DFT results

SevenNet-0 (machine-learned potential) run on orthorhombic AlInO2 (space group Pna2_1) finished: bulk modulus = 39 GPa
r2SCAN+rVV10 run on trigonal Ge2MgSrZn2 (space group P-3m1), (0001) plane strained biaxially by -2.4% finished: atomic volume = 19.9 Å3/atom
r2SCAN+D3(BJ) run on Ca3Al2O6 (space group I4/mmm) (remark: doubtful) finished: conduction-band effective mass = 0.62 m0
GGA-PBEsol run on trigonal AlAs2B2Sb (space group P3m1) finished: atomic volume = 18.1 Å3/atom
HSE run on trigonal Au2BaBi2Ca (space group P-3m1) finished: heat of formation = -0.82 eV atom⁻¹
GGA-PBEsol run on zincblende GeSi, +2.25% [110] uniaxial strain finished: lowest Γ-point phonon frequency excluding acoustic modes (imaginary reported as negative) = 396.1 cm⁻¹, isotropic average of the lattice thermal conductivity tensor at 300 K = 104.4 W/(m K), κ_l,avg (300 K, no isotope scattering) = 145.4 W/(m K)
r²SCAN run on AgScSnO4 (space group I-4) finished: heat of formation = -1.89 eV atom⁻¹
GGA-PBEsol run on trigonal MgSe3Zn2 (space group P-3m1) finished: lowest Γ-point phonon frequency excluding acoustic modes (imaginary reported as negative) = -45.87 cm⁻¹
r²SCAN run on Ge3S2Se (space group C2/c) finished: theoretical density = 4.818 g/cm³, mean nearest-neighbour distance = 2.620 Å, lattice constant a = 6.674 Å, b lattice parameter = 11.76 Å, cell length c = 6.732 Å, cell angle beta (conventional cell) = 109.6 degrees
HSE run on monoclinic Al6InP4Sb3 (space group Cm) finished: atomic volume = 24.5 Å3/atom
r²SCAN run on tetragonal As2LuO8Sc (space group I-4m2), +1.5% shear, axes [001] and [100] (remark: without LO-TO splitting) finished: highest Γ-point phonon frequency = 916 cm⁻¹
MACE-MPA-0 (machine-learned potential) run on Ag2HgSnS4 (space group I-42m), -0.5% uniaxial strain along [001] finished: lowest Γ-point phonon frequency excluding acoustic modes (imaginary reported as negative) = 31.33 cm⁻¹
optB88-vdW run on tetragonal CuFSSr (space group P4/nmm) finished: heat of formation = -2.29 eV atom⁻¹
GGA-PBEsol run on trigonal Al2GaSb3 (space group P3m1), 2 GPa finished: atomic volume = 28.1 Å3/atom
PBEsol+DMFT run on trigonal I6VZr (space group P-31m), 2 GPa (remark: not the ground state) finished: largest long-lived d-shell local moment in the paramagnetic state = 2.975 Bohr magnetons, largest instantaneous d-shell moment m_inst = 3.129 Bohr magnetons
Stillinger-Weber (force field) run on CdHgS2 (space group P3m1), 1 + 1 superlattice finished: atomic volume = 25.0 Å3/atom
DFT-LDA run on Sc3As2S (space group P-3m1), +2.4% biaxial strain in the (0001) plane finished: lowest Γ-point phonon frequency excluding acoustic modes (imaginary reported as negative) = 124.0 cm⁻¹
HSE run on monoclinic O4TeZn (space group P2/c), (010) plane strained biaxially by +2.4% finished: lowest Γ-point phonon frequency excluding acoustic modes (imaginary reported as negative) = 100.8 cm⁻¹
HSE run on rhombohedral GeSb2Se4 (space group R-3m), 0.5 GPa finished: computed bandgap energy = 0.34 eV
PBEsol0 run on orthorhombic Cd2HgTe4Zn (space group Amm2) finished: computed E_g (direct) = 1.670 eV
r²SCAN run on trigonal BiF6HgRb (space group P312) (remark: doubtful) finished: conduction-band effective mass = 5.77 m0
vdW-DF run on triclinic F2NiO2 (space group P-1), +1.2% [010] uniaxial strain finished: E_strained − E_unstrained = 0.133 meV per atom, stress along the uniaxial loading direction (positive for tension) = 0.785 GPa
HSE run on trigonal Hf2Pt9Ti (space group P-3m1), (0001) plane strained biaxially by -0.75% finished: computed bandgap energy = 0.00 eV
PET-OMat-S (machine-learned potential) run on SiGe7 (space group R3) finished: atomic volume = 21.3 Å3/atom
r2SCAN+D3(BJ) run on rhombohedral Ag2Cl6Zr (space group R-3), (0001) plane strained biaxially by +2% (remark: without LO-TO splitting) finished: highest Γ-point phonon frequency = 325 cm⁻¹
DFT-LDA run on Li3H3P2 (space group Pm) (remark: doubtful: it includes the strain energy of another functional's geometry) finished: heat of formation = -0.39 eV atom⁻¹
r²SCAN run on Zn2SnPbSb4 (space group I-4), at 1.5 GPa finished: lattice constant a = 6.284 Å, cell length c = 12.67 Å, theoretical density = 6.262 g/cm³, mean nearest-neighbour distance = 2.673 Å, minimum distance from Pb to its nearest neighbors = 2.889 Å, maximum distance from Pb to its first-shell neighbors = 2.889 Å
HISS run on orthorhombic MgPdSi2Y (space group F222) finished: atomic volume = 17.7 Å3/atom
GGA-PBEsol run on orthorhombic AlN2Sc (space group Pmc2_1), +0.75% [010] uniaxial strain (remark: doubtful) finished: stress along the uniaxial loading direction (positive for tension) = 0.834 GPa
MACE-MPA-0 (machine-learned potential) run on tetragonal Ir2Mo5Nb (space group P-4m2) finished: lowest Γ-point phonon frequency excluding acoustic modes (imaginary reported as negative) = 57.23 cm⁻¹
r²SCAN run on Ba6Se3TeS2 (space group C2/m) (remark: without LO-TO splitting) finished: highest Γ-point phonon frequency = 182 cm⁻¹
GGA-PBEsol run on trigonal AlBGa2N4 (space group P3m1) finished: conduction-band effective mass = 0.30 m0